[DFT-PBEsol] Lu5CSe4 in I4/m: lowest optical phonon frequency at Γ (imaginary shown as negative) = 68.06 1/cm
[MACE-MPA-0 (machine-learned potential)] RhCo2Pt2Al5 in P4/mmm, No. 123: lowest optical phonon frequency at Γ (imaginary shown as negative) = 44.26 1/cm
[DFT-HSE06] HgSnGePAs in Pm, No. 6: lowest optical phonon frequency at Γ (imaginary shown as negative) = 41.70 1/cm
[PET-OMAD-S (machine-learned potential)] CaLaAuCu in F-43m: lowest optical phonon frequency at Γ (imaginary shown as negative) = 63.67 1/cm
[PET-OMAD-S (machine-learned potential)] Cu2InSeS2 in Cc, No. 9: lowest optical phonon frequency at Γ (imaginary shown as negative) = 50.71 1/cm
[DFT-r2SCAN] nickeline (NiAs) in P63/mmc, +2.25% biaxial strain in the (0001) plane: lowest optical phonon frequency at Γ (imaginary shown as negative) = 84.97 1/cm
[PET-OMat-S+D3(BJ) (machine-learned potential)] InGaAl3Sb5 in Cm, No. 8: lowest optical phonon frequency at Γ (imaginary shown as negative) = 38.08 1/cm
[PET-OMat-S (machine-learned potential)] IrCo3Al4 in P4/mmm, No. 123: lowest optical phonon frequency at Γ (imaginary shown as negative) = 98.86 1/cm
[PET-MAD-S 1.6 (machine-learned potential)] ScSeF in P63mc, No. 186: lowest optical phonon frequency at Γ (imaginary shown as negative) = 76.57 1/cm
[DFT-r2SCAN] Ag2PdO2 in Immm, No. 71, under biaxial strain of +2% in the (010) plane: lowest optical phonon frequency at Γ (imaginary shown as negative) = 36.82 1/cm
[SevenNet-0 (machine-learned potential)] Sc3Ga in I4/mmm (remark: doubtful: it relaxed to a cell whose proportions differ from the given one's by over 8%): lowest optical phonon frequency at Γ (imaginary shown as negative) = 71.06 1/cm
[DFT-PBEsol] SrBiPO6 in P312, No. 149: lowest optical phonon frequency at Γ (imaginary shown as negative) = 109.9 1/cm, direction-averaged optical dielectric constant = 4.429, zero-frequency electronic refractive index (directional average) = 2.104
[DFT-PBEsol] Ca2HgO3 in P-3m1, No. 164: lowest optical phonon frequency at Γ (imaginary shown as negative) = 77.77 1/cm, direction-averaged optical dielectric constant = 5.338, zero-frequency electronic refractive index (directional average) = 2.310
[vdW-DF-C09] CaScIrPt in Amm2: lowest optical phonon frequency at Γ (imaginary shown as negative) = 58.50 1/cm
[PET-MAD-S 1.6 (machine-learned potential)] Pb2CdSnTe4 in Cmmm, No. 65: lowest optical phonon frequency at Γ (imaginary shown as negative) = -25.93 1/cm
[MACE-MPA-0 (machine-learned potential)] Ir3AlB in R-3m: lowest optical phonon frequency at Γ (imaginary shown as negative) = 26.32 1/cm